* Fe2P2O7 [C2/m, #12]: PBEsol+DMFT calculated band gap 4.62 eV
* GaCuZr4 [P4/mcc, #124], (101) surface, 8.1 Å thick: HSE calculated band gap 0.00 eV
* MgCN2, (11-20) film, approximately 8 Å thick, with Ba on the outermost Mg sites: HISS+SOC calculated band gap 2.90 eV
* BaMgAu [P-62m], (10-10) surface, 14.0 Å film: HSE calculated band gap 0.00 eV